- B2 nickel monoaluminide (space group #221), substitutional Mn impurity at the Al site, 1-in-16 replacement: PBE substitution energy 1.07 eV
- CrFeO3 (space group #148), substitutional Ni impurity at the Fe site, 1-in-8 replacement: r2SCAN+rVV10 (remark: doubtful: it includes the strain energy of another functional's geometry) substitution energy 1.45 eV